Simulation summary

According to HSE06@PBE, trigonal In3GaSe3S [P3m1, no. 156] has a calculated smallest direct gap of 1.114 eV. According to SevenNet-l3i5 (machine-learned potential), monoclinic Sn2Si2SO7 [Cm, no. 8] has a volume of 13.6 Å³/atom.